Computed values

Ca2CuO2Cl2 (I4/mmm), +1% biaxial strain in the (001) plane by LDA => average DOS within approximately ±0.2 eV of the Fermi level 0.126 states/eV per atom, E(ε) − E(0) 1.950 meV/atom
PdNi (R-3m), started as R-3m by r2SCAN => magnetic moment per atom 0.6 μ_B/atom